{"compound": "Cu9In4", "space_group": "P-43m", "system": "at 2.5 GPa", "method": "HSE06", "theoretical band gap [eV]": 0.00}